{"formula": "Sr2Zn4GaSnGe2", "sg": "Amm2", "xc": "DFT-HSE06", "minimum optical phonon frequency ω_min at the Γ point (imaginary modes negative) [cm^-1]": 33.68}
{"formula": "orthorhombic LaYO3", "sg": "Pnma", "case": "at 6 GPa", "xc": "r²SCAN+D3(BJ)-ATM", "minimum optical phonon frequency ω_min at the Γ point (imaginary modes negative) [cm^-1]": 74.70, "mean clamped-ion dielectric constant": 4.284, "zero-frequency electronic refractive index (directional average)": 2.070}
{"formula": "Ti2ZnN MAX phase", "xc": "DFT-HSE06", "minimum optical phonon frequency ω_min at the Γ point (imaginary modes negative) [cm^-1]": 86.44}
{"formula": "Lu2HfZrN2O4", "sg": "C2", "xc": "DFT-PBEsol", "minimum optical phonon frequency ω_min at the Γ point (imaginary modes negative) [cm^-1]": 65.36, "mean clamped-ion dielectric constant": 6.095, "zero-frequency electronic refractive index (directional average)": 2.469}
{"formula": "CsInF2Cl2", "sg": "P4/mmm", "xc": "PET-MAD-S 1.6 (machine-learned potential)", "minimum optical phonon frequency ω_min at the Γ point (imaginary modes negative) [cm^-1]": 45.01}
{"formula": "CdZnIn4O8", "sg": "R3m", "xc": "DFT-HSE06", "minimum optical phonon frequency ω_min at the Γ point (imaginary modes negative) [cm^-1]": 82.15}
{"formula": "Ga5PAs3Sb", "sg": "R3m", "xc": "DFT-r2SCAN", "minimum optical phonon frequency ω_min at the Γ point (imaginary modes negative) [cm^-1]": 40.63}
{"formula": "CdSnO3", "sg": "P21/m", "case": "-0.75% [010] uniaxial strain", "xc": "DFT-PBEsol", "minimum optical phonon frequency ω_min at the Γ point (imaginary modes negative) [cm^-1]": 51.35}